## KNaTc2Cl12 in R-3m, rhombohedral
PET-MAD-S 1.6 (machine-learned potential) results
remark: doubtful: the cell and its end members may not have kept one structure
ΔH_mix relative to KTcCl6 (R-3m) and NaTcCl6 (R-3m): -13.36 meV atom⁻¹

## (110) NbAu surface in P4/mmm, tetragonal, 8.0-Å-thick slab
DFT-r2SCAN results
surface formation energy: 1.85 J/m^2

## Nb12TaMo3 in Amm2
DFT-r2SCAN results
density of states N(E) averaged over approximately EF ± 0.4 eV: 1.140 states/eV per atom
ΔH_mix relative to Nb3Mo (I4/mmm) and Nb3Ta (I4/mmm): -0.899 meV atom⁻¹

## (100) SrCa4S5 surface in C2/m, monoclinic, 11.6-Å-thick slab
DFT (LDA) results
conduction band minimum below the vacuum level: 3.34 eV

## GaAl5PAs5 in Pmm2, orthorhombic
DFT-HSE06 results
calculated largest Eg near the Fermi energy: 2.034 eV
calculated E_gap (HOMO-LUMO): 2.034 eV

## V7Mo in R-3m, rhombohedral, substitutional Ti impurity at the Mo site (Ti_Mo), sublattice concentration 1/4
DFT-HSE06 results
remark: doubtful: it relaxed to a cell whose proportions differ from the given one's by over 8%
density of states N(E) averaged over approximately EF ± 0.4 eV: 1.013 states/eV per atom

## Ta2Ru5Co in P4/mmm, tetragonal, neutral Ta vacancy (V_Ta) (next to 4 Co and 8 Ru), cell size N_atoms = 32
DFT-r2SCAN results
mean outward NN displacement Δr around the defect: -0.088 Å
maximum host-atom displacement: 0.106 Å

## ZrPtZn in P-62m
DFT-r2SCAN results
theoretical density: 11.20 g cm⁻³
nearest-neighbor distance averaged over all atoms: 2.682 Å
a-axis lattice constant: 7.159 Å
unit cell dimension c: 3.526 Å
mean nearest-neighbour (NN) distance of zirconium for a coordination number of 11: 2.941 Å

## Ag5Al3 in R3m, rhombohedral, substitutional Ga impurity at the Al site (Ga_Al) (site 1 of 3), sublattice concentration 1/12
AM05 results
density of states N(E) averaged over approximately EF ± 0.4 eV: 0.281 states/eV per atom

## D022 TaPd3 in I4/mmm, Mo substituting for Pd (site 1 of 2), 1 in 27
DFT-PBEsol results
substitutional energy: 1.63 eV

## Sr3Pd6Sn3As2P in Fmm2
DFT-r2SCAN results
theoretical density: 7.421 g cm⁻³
nearest-neighbor distance averaged over all atoms: 2.688 Å
a-axis lattice constant: 6.400 Å
b-axis length: 19.24 Å
unit cell dimension c: 10.45 Å
mean nearest-neighbour (NN) distance of phosphorus for a coordination number of 5: 2.468 Å

## Zn2VO4 in Imma, orthorhombic, substitutional Ga impurity at the Zn site (Ga_Zn) (6-fold site), sublattice concentration 1/8
BEEF-vdW results
total spin magnetic moment of the cell: 5 μB
largest on-site spin moment: 1.210 μB